DFT results

La2Rh2Ir3B4 (#69); DFT (r2SCAN); field gradient Vzz (B): 0.84 ×10²¹ V/m²; field gradient's asymmetry (B): 0.67; quadrupole coupling size (B): 0.822 MHz; highest NQR line (B): 0.441 MHz
KNa2AuO2 (#58); DFT (r2SCAN); field gradient Vzz (K): 4.54 ×10²¹ V/m²; field gradient's asymmetry (K): 0.04; quadrupole coupling size (K): 6.62 MHz; highest NQR line (K): 3.31 MHz; field gradient Vzz (Na): 2.71 ×10²¹ V/m²; field gradient's asymmetry (Na): 0.07